formula, symmetry, method, result
PdInTaO₆, P4₂nm, r²SCAN shifted to the HSE06 gap, computed onset above band gap 0.30 eV; onset of direct absorption at 10 per μm 3.18 eV; direct absorption at 589 nm 0.00 per μm; efficiency of an ideal solar cell 0.5 μm thick by direct absorption 6.8 %
Li2ThBr6, P-31m, r²SCAN with spin–orbit coupling, r2SCAN gap with the coupling 4.23 eV
Tl₂UGeTe₄, P2/m, r²SCAN+rVV10, mean electron effective mass 5.10 electron masses
CuBS₂, P2₁, DFT (r2SCAN), quadrupole coupling size (B) 1.90 MHz; highest NQR line (B) 0.970 MHz